Computed values

| crystal | symmetry | theory | result |
|---|---|---|---|
| Mg2Co5ZnB2 | P4/mbm | r2SCAN | occupation n_3d per Co atom 8.0; centroid of the occupied Co 3d PDOS (E_F = 0) -1.96 eV; occupation n_3d per Zn atom 9.9; centroid of the occupied Zn 3d PDOS (E_F = 0) -7.20 eV; occupation n_2p per B atom 2.9; centroid of the occupied B 2p PDOS (E_F = 0) -4.28 eV |
| C18H20CuN2O10S2 | P-1 | r2SCAN+rVV10 | occupation n_2p per N atom 3.3; centroid of the occupied N 2p PDOS (E_VBM = 0) -5.30 eV; occupation n_1s per H atom 0.6; centroid of the occupied H 1s PDOS (E_VBM = 0) -5.95 eV; occupation n_3d per Cu atom 9.2; centroid of the occupied Cu 3d PDOS (E_VBM = 0) -2.42 eV |
| ZnFe4F12 (zinc iron fluoride) | C2/m | r2SCAN+U | occupation n_3d per Zn atom 10; centroid of the occupied Zn 3d PDOS (E_VBM = 0) -5.82 eV; occupation n_3d per Fe atom 5.8; centroid of the occupied Fe 3d PDOS (E_VBM = 0) -5.38 eV; occupation n_2p per F atom 5.7; centroid of the occupied F 2p PDOS (E_VBM = 0) -5.13 eV |
| C2H5NaO6P2Zn | P21/c | r2SCAN+rVV10 | occupation n_3p per P atom 1.3; centroid of the occupied P 3p PDOS (E_VBM = 0) -4.90 eV; occupation n_2p per O atom 5.1; centroid of the occupied O 2p PDOS (E_VBM = 0) -2.60 eV |
| C4H6Cl4Cu4N4 | P21/c | r2SCAN+rVV10 | occupation n_1s per H atom 0.6; centroid of the occupied H 1s PDOS (E_VBM = 0) -6.15 eV; occupation n_3p per Cl atom 5.6; centroid of the occupied Cl 3p PDOS (E_VBM = 0) -4.04 eV |
| Na2Li8U11W2O44 | P-1 | r2SCAN | occupation n_6d per U atom 1.7; centroid of the occupied U 6d PDOS (E_VBM = 0) -3.55 eV; occupation n_5f per U atom 2.5; centroid of the occupied U 5f PDOS (E_VBM = 0) -2.03 eV; occupation n_5d per W atom 3.1; centroid of the occupied W 5d PDOS (E_VBM = 0) -4.52 eV |
| Sc6Ni5Ag intermetallic | Cmmm | r2SCAN | occupation n_3d per Sc atom 1.9; centroid of the occupied Sc 3d PDOS (E_F = 0) -2.10 eV; occupation n_3d per Ni atom 8.9; centroid of the occupied Ni 3d PDOS (E_F = 0) -2.05 eV; occupation n_4d per Ag atom 9.7; centroid of the occupied Ag 4d PDOS (E_F = 0) -5.86 eV |
| ScCrMn intermetallic | Amm2 | r2SCAN | occupation n_3d per Sc atom 1.8; centroid of the occupied Sc 3d PDOS (E_F = 0) -1.50 eV; occupation n_3d per Cr atom 5.0; centroid of the occupied Cr 3d PDOS (E_F = 0) -2.04 eV; occupation n_3d per Mn atom 5.6; centroid of the occupied Mn 3d PDOS (E_F = 0) -3.02 eV |
| Pd(AsF6)2 | P-1 | r2SCAN+rVV10 | occupation n_4d per Pd atom 8.4; centroid of the occupied Pd 4d PDOS (E_VBM = 0) -1.35 eV; occupation n_4s per As atom 0.6; centroid of the occupied As 4s PDOS (E_VBM = 0) -11.00 eV; occupation n_4p per As atom 0.9; centroid of the occupied As 4p PDOS (E_VBM = 0) -7.17 eV |
| IrNb3S8 (iridium niobium sulfide) | C2/m | r2SCAN+rVV10 | occupation n_5d per Ir atom 7.5; centroid of the occupied Ir 5d PDOS (E_F = 0) -3.86 eV; occupation n_4d per Nb atom 3.9; occupation n_3p per S atom 4.4; centroid of the occupied S 3p PDOS (E_F = 0) -3.83 eV |
| Tl3Cu2PdF9 (thallium copper palladium fluoride) | C2 | r2SCAN+U | occupation n_6s per Tl atom 1.9; centroid of the occupied Tl 6s PDOS (E_VBM = 0) -2.29 eV; occupation n_6p per Tl atom 0.5; centroid of the occupied Tl 6p PDOS (E_VBM = 0) -3.71 eV; occupation n_3d per Cu atom 9.1; centroid of the occupied Cu 3d PDOS (E_VBM = 0) -3.56 eV |
| NaYbCl4 | P2/c | r2SCAN+rVV10 | occupation n_5d per Yb atom 1.8; occupation n_4f per Yb atom 13.1; centroid of the occupied Yb 4f PDOS (E_VBM = 0) -1.51 eV; occupation n_3p per Cl atom 5.5; centroid of the occupied Cl 3p PDOS (E_VBM = 0) -1.29 eV |
| LaPd4In2Ga intermetallic | R-3m | r2SCAN | occupation n_5s per In atom 1.1; centroid of the occupied In 5s PDOS (E_F = 0) -6.08 eV; occupation n_5p per In atom 2.0; centroid of the occupied In 5p PDOS (E_F = 0) -2.94 eV; occupation n_4s per Ga atom 1.1; centroid of the occupied Ga 4s PDOS (E_F = 0) -7.01 eV |
| CaAu4Al intermetallic | Cmcm | r2SCAN | occupation n_5d per Au atom 9.7; centroid of the occupied Au 5d PDOS (E_F = 0) -4.77 eV; occupation n_3p per Al atom 2.5; centroid of the occupied Al 3p PDOS (E_F = 0) -3.91 eV |
| elpasolite Rb2KHoF6 | Fm-3m | r2SCAN | occupation n_4p per Rb atom 6.0; centroid of the occupied Rb 4p PDOS (E_VBM = 0) -7.37 eV; occupation n_3p per K atom 6.0; centroid of the occupied K 3p PDOS (E_VBM = 0) -8.45 eV; occupation n_5d per Ho atom 1.1; centroid of the occupied Ho 5d PDOS (E_VBM = 0) -1.23 eV |
| Au2Zn intermetallic | Immm | r2SCAN | occupation n_5d per Au atom 9.8; centroid of the occupied Au 5d PDOS (E_F = 0) -4.78 eV; occupation n_3d per Zn atom 10; centroid of the occupied Zn 3d PDOS (E_F = 0) -7.85 eV |
| ordered Hf0.5Zr0.5AsTe | Imm2 | r2SCAN | occupation n_4p per As atom 3.5; centroid of the occupied As 4p PDOS (E_F = 0) -3.01 eV; occupation n_5s per Te atom 1.7; centroid of the occupied Te 5s PDOS (E_F = 0) -11.22 eV; occupation n_5p per Te atom 4.3; centroid of the occupied Te 5p PDOS (E_F = 0) -2.80 eV |
| Hf2Ni2Pd2InAl | P-4m2 | r2SCAN | occupation n_5s per In atom 1.1; centroid of the occupied In 5s PDOS (E_F = 0) -6.75 eV; occupation n_5p per In atom 2.6; centroid of the occupied In 5p PDOS (E_F = 0) -3.31 eV; occupation n_3p per Al atom 2.5; centroid of the occupied Al 3p PDOS (E_F = 0) -3.36 eV |
| ordered ZnGa2.25Al2.75 | Cmmm | r2SCAN | occupation n_3d per Zn atom 9.9; centroid of the occupied Zn 3d PDOS (E_F = 0) -8.05 eV; occupation n_4s per Ga atom 1.2; centroid of the occupied Ga 4s PDOS (E_F = 0) -5.95 eV; occupation n_4p per Ga atom 2.2; centroid of the occupied Ga 4p PDOS (E_F = 0) -4.28 eV |
| Sr3InGaSi2 | Imm2 | r2SCAN | occupation n_4p per Ga atom 2.6; centroid of the occupied Ga 4p PDOS (E_F = 0) -2.72 eV; occupation n_3p per Si atom 3.7; centroid of the occupied Si 3p PDOS (E_F = 0) -2.00 eV |
| Cu3GeSe3S | Cm | r2SCAN | occupation n_3d per Cu atom 9.7; centroid of the occupied Cu 3d PDOS (E_F = 0) -2.21 eV; occupation n_4s per Ge atom 1.4; centroid of the occupied Ge 4s PDOS (E_F = 0) -9.89 eV; occupation n_4p per Ge atom 2.2; occupation n_4p per Se atom 4.6 |
| Na2U2O5F2 | I4/mmm | r2SCAN+U | occupation n_2p per F atom 5.6; centroid of the occupied F 2p PDOS (E_VBM = 0) -4.29 eV |
| Ra3InS4Cl | I4/mcm | r2SCAN+rVV10 | occupation n_5s per In atom 0.9; centroid of the occupied In 5s PDOS (E_VBM = 0) -6.18 eV; occupation n_5p per In atom 1.7; occupation n_3p per S atom 5.2; centroid of the occupied S 3p PDOS (E_VBM = 0) -1.15 eV; occupation n_3p per Cl atom 5.8 |
| Cs4Y3USe8 | R-3m | r2SCAN+rVV10 | occupation n_4p per Se atom 4.9; centroid of the occupied Se 4p PDOS (E_VBM = 0) -3.44 eV |
| Ca3Pd2Zn2 | Pbcm | r2SCAN | occupation n_4d per Pd atom 9.7; centroid of the occupied Pd 4d PDOS (E_F = 0) -3.08 eV; occupation n_3d per Zn atom 10; centroid of the occupied Zn 3d PDOS (E_F = 0) -7.27 eV |
| V6O11F | Pm | r2SCAN+U | occupation n_3d per V atom 2.9; centroid of the occupied V 3d PDOS (E_VBM = 0) -3.52 eV; occupation n_2p per O atom 4.9; centroid of the occupied O 2p PDOS (E_VBM = 0) -4.18 eV; occupation n_2p per F atom 5.6; centroid of the occupied F 2p PDOS (E_VBM = 0) -6.70 eV |
| MnC6O2N6H8 | C2/m | r2SCAN+rVV10 | occupation n_3d per Mn atom 5.2; centroid of the occupied Mn 3d PDOS (E_VBM = 0) -1.55 eV; occupation n_2p per C atom 2.2; centroid of the occupied C 2p PDOS (E_VBM = 0) -5.63 eV; occupation n_2p per O atom 4.5; centroid of the occupied O 2p PDOS (E_VBM = 0) -5.13 eV |
| Ba8Sb4H2O | I4/mmm | r2SCAN+rVV10 | occupation n_5p per Ba atom 6.0; centroid of the occupied Ba 5p PDOS (E_VBM = 0) -13.47 eV; occupation n_5s per Sb atom 1.8; centroid of the occupied Sb 5s PDOS (E_VBM = 0) -7.80 eV; occupation n_5p per Sb atom 4.9; centroid of the occupied Sb 5p PDOS (E_VBM = 0) -0.97 eV |
| Eu6IO12 | R-3 | r2SCAN | occupation n_2p per O atom 4.8; centroid of the occupied O 2p PDOS (E_F = 0) -3.48 eV |
| BaLa2Ru | R-3m | r2SCAN | occupation n_5p per Ba atom 6.0; centroid of the occupied Ba 5p PDOS (E_F = 0) -14.65 eV; occupation n_5d per La atom 2.1; centroid of the occupied La 5d PDOS (E_F = 0) -1.55 eV; occupation n_4f per La atom 0.2; centroid of the occupied La 4f PDOS (E_F = 0) -1.55 eV |
| strontium selenogallate | I422 | r2SCAN+rVV10 | occupation n_4s per Ga atom 1.0; centroid of the occupied Ga 4s PDOS (E_VBM = 0) -6.66 eV; occupation n_4p per Ga atom 1.7; occupation n_4p per Se atom 4.7; centroid of the occupied Se 4p PDOS (E_VBM = 0) -1.86 eV |
| K2Zr(IO3)6 | R-3 | r2SCAN | occupation n_3p per K atom 6.0; centroid of the occupied K 3p PDOS (E_VBM = 0) -10.94 eV; occupation n_4d per Zr atom 1.8; centroid of the occupied Zr 4d PDOS (E_VBM = 0) -3.62 eV; occupation n_5p per I atom 2.2; centroid of the occupied I 5p PDOS (E_VBM = 0) -4.98 eV |